{"formula": "GeSiC", "sg": "P3m1", "xc": "DFT (PBE)", "Fermi-level density of states [states/eV per atom]": 0.193}